Simulation summary

crystal	symmetry	theory	E_form [eV/atom]
AgBiO₄Ru	P1	r²SCAN+rVV10	-1.04
TiAs (titanium monoarsenide)	P6₃/mmc	PBEsol	-0.98